Computed values

With WC, we obtain for tetragonal HfVGe (#129) a N(E) within ~0.2 eV of EF of 0.418 states/eV per atom.
With BEEF-vdW, we obtain for a (010)-oriented surface of monoclinic HfZrCoSi2 (#12) (3.8 Å thick layer) a N(E) within ~0.2 eV of EF of 1.062 states/eV per atom.
Calculations on a (10-10)-oriented surface of hexagonal YNb2B6 (#191) (4.7 Å thick layer) with HSE06 hybrid DFT yield a N(E) within ~0.2 eV of EF of 0.394 states/eV per atom.
Calculations on a (11-20)-oriented surface of rhombohedral In3Te (#166) (6.2 Å thick layer) with DFT (PBEsol) (remark: doubtful) yield a N(E) within ~0.2 eV of EF of 0.263 states/eV per atom.
Calculations on hexagonal MoPd5 (#189) with r2SCAN meta-GGA yield a N(E) within ~0.2 eV of EF of 0.949 states/eV per atom.
With vdW-DF-C09, we obtain for a (100)-oriented surface of orthorhombic RhCu5 (#65) (7.3 Å thick layer) (remark: doubtful) a N(E) within ~0.2 eV of EF of 0.585 states/eV per atom.
With OFR2, we obtain for a (10-11)-oriented surface of rhombohedral MoPd2 (#166) (11.9 Å thick layer) a N(E) within ~0.2 eV of EF of 1.141 states/eV per atom.
Calculations on a (110)-oriented surface of tetragonal Cr4Al (#87) (18.1 Å thick layer) with HSE06 hybrid DFT yield a N(E) within ~0.2 eV of EF of 0.380 states/eV per atom.
Calculations on tetragonal Ti3Fe4Ga (#123) with HSE06 hybrid DFT yield a N(E) within ~0.2 eV of EF of 0.274 states/eV per atom.
With DFT-LDA, we obtain for a (110)-oriented surface of cubic CuGaGe (#216) (4.1 Å thick layer) (remark: doubtful) a N(E) within ~0.2 eV of EF of 0.457 states/eV per atom.
Calculations on orthorhombic MnIr5 (#65) with rMS-RPBEl yield a N(E) within ~0.2 eV of EF of 0.813 states/eV per atom, a DOS spin polarization near EF of 26.00 % and a maximum local spin moment of 2.824 Bohr magnetons.
Calculations on a (100)-oriented surface of orthorhombic Zr2Co2Sn (#65) (5.8 Å thick layer) with rev-vdW-DF2 yield a N(E) within ~0.2 eV of EF of 0.950 states/eV per atom.
With HSE06 hybrid DFT, we obtain for a (10-11)-oriented surface of rhombohedral Mg4Au2In (#166) (11.9 Å thick layer) a N(E) within ~0.2 eV of EF of 0.381 states/eV per atom.
With r2SCAN meta-GGA, we obtain for a film, in (11-20) orientation, of YAu2In (~9 Å thick, indexed on the ordered crystal's axes) a N(E) within ~0.2 eV of EF of 0.612 states/eV per atom.
Calculations on a (100)-oriented surface of tetragonal TiAu4 (#87) (9.7 Å thick layer) with r2SCAN+SOC yield a N(E) within ~0.2 eV of EF of 0.596 states/eV per atom.
With r2SCAN meta-GGA, we obtain for the (11-20) surface of Mn2Fe5Co (P-6m2) (3.7 Å film) a N(E) within ~0.2 eV of EF of 0.715 states/eV per atom, a DOS spin polarization near EF of -60.34 % and a maximum local spin moment of 4.208 Bohr magnetons.
Calculations on a (100)-oriented surface of monoclinic CoNi4Cu5 (#12) (18.6 Å thick layer) with DFT (PBEsol) yield a N(E) within ~0.2 eV of EF of 1.034 states/eV per atom, a DOS spin polarization near EF of -62.00 % and a maximum local spin moment of 1.723 Bohr magnetons.
With DFT-LDA, we obtain for a (110)-oriented surface of cubic Ba2CaFeO6 (#225) (8.7 Å thick layer) a N(E) within ~0.2 eV of EF of 0.567 states/eV per atom, a DOS spin polarization near EF of -48.17 % and a maximum local spin moment of 2.226 Bohr magnetons.
With r2SCAN+rVV10, we obtain for a (010)-oriented surface of orthorhombic Y2Ni2Ga (#71) (10.6 Å thick layer) a N(E) within ~0.2 eV of EF of 0.791 states/eV per atom.
Calculations on the (101) surface of Mg4FeRh5 (P4/mmm) (12.0 Å film) with HSE06 hybrid DFT yield a N(E) within ~0.2 eV of EF of 0.299 states/eV per atom and a maximum local spin moment of 3.699 Bohr magnetons.
With r2SCAN meta-GGA, we obtain for a (101)-oriented surface of tetragonal Au8Al (#139) (3.6 Å thick layer) (remark: doubtful) a N(E) within ~0.2 eV of EF of 0.374 states/eV per atom.
With vdW-DF-C09, we obtain for a film, in (001) orientation, of VFe2Pt2 (approximately 8 Å in thickness, {110}-oriented in the parent tetragonal frame, nickel in place of the outermost platinum) (remark: doubtful) a N(E) within ~0.2 eV of EF of 1.250 states/eV per atom, a DOS spin polarization near EF of -34.10 % and a maximum local spin moment of 2.617 Bohr magnetons.
Calculations on a (0001)-oriented surface of rhombohedral ordered Sr0.5Ca0.5Sn3 (#166) (10.9 Å thick layer) with DFT (PBEsol) yield a N(E) within ~0.2 eV of EF of 0.466 states/eV per atom.
Calculations on a (010)-oriented surface of orthorhombic Zr4Co (#72) (6.3 Å thick layer) with N12 yield a N(E) within ~0.2 eV of EF of 1.571 states/eV per atom.
With vdW-DF-cx, we obtain for Ru3Ir (P-6m2) a N(E) within ~0.2 eV of EF of 0.768 states/eV per atom and a mean Fermi velocity ⟨vF⟩ of 6.071 10⁵ m/s.
Calculations on a (11-20)-oriented surface of hexagonal Y2PTe (#194) (10.1 Å thick layer) with MS-B86bl yield a N(E) within ~0.2 eV of EF of 0.306 states/eV per atom.
With WC, we obtain for a (110) film of CrAl (about 11 Å thick) (remark: doubtful) a N(E) within ~0.2 eV of EF of 0.801 states/eV per atom, a DOS spin polarization near EF of 1.62 % and a maximum local spin moment of 2.236 Bohr magnetons.
With r2SCAN meta-GGA, we obtain for a (10-10)-oriented surface of rhombohedral MgNi4Ga3 (#166) (3.6 Å thick layer) a N(E) within ~0.2 eV of EF of 0.529 states/eV per atom.
With r2SCAN meta-GGA, we obtain for a film, in (11-20) orientation, of ZrTa2WC4 (roughly 8 Å in thickness, outermost Ta sites occupied by V) a N(E) within ~0.2 eV of EF of 0.363 states/eV per atom.
With r2SCAN meta-GGA, we obtain for the (110) surface of Zr4TiN5 (I4/m) (5.0 Å film) a N(E) within ~0.2 eV of EF of 0.430 states/eV per atom.
Calculations on a (11-20)-oriented surface of rhombohedral ScHfN2 (#166) (9.5 Å thick layer) with rMS-RPBEl yield a N(E) within ~0.2 eV of EF of 0.425 states/eV per atom.
With SOGGA, we obtain for a (101)-oriented surface of tetragonal NbAu2Zn3 (#123) (8.3 Å thick layer) (remark: doubtful) a N(E) within ~0.2 eV of EF of 0.519 states/eV per atom.